First-principles data

1. InGaZnO4 in the amorphous state, O atom (bonded to 2 In and 1 Zn at 1.95 to 2.08 Å), defect-free, quenched sample 7: LAK on r2SCAN geometries (remark: such values missed their lab check; a learned potential made the glass) electric quadrupole coupling constant C_Q of the O-17 nucleus 4.35 MHz